Computed values

Within HSE06, the H-Nb pair (H$_{i}$–Nb$_{Zr}$) in monoclinic ZrO$_{2}$ (space group No. 14) (charge -1, spin 1/2, about C1 symmetry, nucleus: Zr with 7 O at 2.07 to 2.27 Å, 3.53 Å from the atom with the most spin) (remark: hardly checked against measurements for such a metal; the isotropic part is numerically unsure by about 3 MHz; the isotropic part lacks core polarization) is found to have a principal ⁹¹Zr hyperfine value (smallest in size) of -4.17 MHz, a principal ⁹¹Zr hyperfine value (middle in size) of -4.75 MHz and a principal ⁹¹Zr hyperfine value (largest in size) of -4.97 MHz.